Simulation summary

compound, symmetry, system, functional, result
MoSSe, -, "two-dimensional structure, +2% biaxial strain in its plane", Stillinger-Weber (force field), strain energy per atom 9.050 meV atom⁻¹; mean in-plane 2D stress (positive = tensile) 2.304 N/m
MoPb2, P6_422, "-2.25% uniaxial strain along [1-100], other dimensions held", MACE-MPA-0 (machine-learned potential), strain energy per atom 3.847 meV atom⁻¹; uniaxial stress (tension positive) -2.626 GPa